First-principles data

a Σ3(111) grain boundary in Cu with C in hole 1 and its roomy atom taken out and S for its tight atom, in a 4-fold cell was studied in r2SCAN (on a learned potential's structure, mesh ang: 32), where its segregation energy per defect equals -0.318 eV and its interfacial energy of the grain boundary equals 0.177 J/m2.
the Cu Σ17(410) GB (configuration 2) with two S interstitials, in positions 1 and 3 was studied in r2SCAN, where its segregation energy per defect equals -1.34 eV, its excess volume per unit grain boundary area equals 1.49 Å and its specific GB resistivity γ equals 1.253 fΩ m².
Within r2SCAN, Ru (20-23) GB structure 2 with O_i at each of sites 1, 2 and 3 is found to have a segregation energy per defect of -2.28 eV, an interfacial energy of the grain boundary of -1.69 J/m2, an excess volume per unit grain boundary area of 0.988 Å and a specific GB resistivity γ of 1.058 fΩ m².
a Σ19(116) grain boundary in Cu with C in hole 1 and C for its roomy atom was studied in r2SCAN, where its segregation energy per defect equals -1.45 eV, its interfacial energy of the grain boundary equals -0.378 J/m2, its excess volume per unit grain boundary area equals 0.603 Å and its specific GB resistivity γ equals 0.3856 fΩ m².